Task: estimate the r²SCAN result for Sr2AgAu4Sn3 (P-4m2).
Answer: N(EF) including spin-orbit coupling 0.34 per eV per atom